First-principles data

r2SCAN run on Ce3GeNaS7 [P63, No. 173] finished: shear modulus μ = 33.9 GPa, Young's modulus = 86.3 GPa, Poisson's ratio = 0.27, calculated density = 4.51 g/cc, bulk modulus = 63.3 GPa, universal elastic anisotropy index = 0.23 [experiment: density 4.679 g/cm³ (hexagonal, single crystal, calculated from X-ray cell)]
r2SCAN run on CoO3PScSr2 [P4/nmm, No. 129] finished: shear modulus μ = 58.8 GPa, Young's modulus = 149 GPa, Poisson's ratio = 0.26, calculated density = 4.83 g/cc, bulk modulus = 104 GPa, universal elastic anisotropy index = 0.20
r2SCAN run on SrZn2 [Imma, No. 74] finished: shear modulus μ = 15.9 GPa, Young's modulus = 42.1 GPa, Poisson's ratio = 0.32, calculated density = 5.18 g/cc, bulk modulus = 39.3 GPa, universal elastic anisotropy index = 1.4
r2SCAN run on Ti5RuRh4 [P4/mmm] finished: shear modulus μ = 40.8 GPa, Young's modulus = 115 GPa, Poisson's ratio = 0.41, calculated density = 8.51 g/cc, bulk modulus = 210 GPa, universal elastic anisotropy index = 4.5
r2SCAN run on Heusler InNi2Zr [Fm-3m, No. 225] finished: shear modulus μ = 58.8 GPa, Young's modulus = 157 GPa, Poisson's ratio = 0.33, calculated density = 8.72 g/cc, bulk modulus = 154 GPa, universal elastic anisotropy index = 0.40
r2SCAN run on InIrSn [F-43m, No. 216] finished: shear modulus μ = 37.6 GPa, Young's modulus = 103 GPa, Poisson's ratio = 0.36, calculated density = 11.1 g/cc, bulk modulus = 126 GPa, universal elastic anisotropy index = 0.01
r2SCAN run on Co4IrTi5 [P4/mmm, No. 123] finished: shear modulus μ = 93.4 GPa, Young's modulus = 238 GPa, Poisson's ratio = 0.28, calculated density = 8.11 g/cc, bulk modulus = 177 GPa, universal elastic anisotropy index = 0.00
r2SCAN+rVV10 run on C14H10ClN3S [P-1, No. 2] finished: shear modulus μ = 4.3 GPa, Young's modulus = 11.1 GPa, Poisson's ratio = 0.29, calculated density = 1.46 g/cc, bulk modulus = 8.2 GPa, universal elastic anisotropy index = 2.4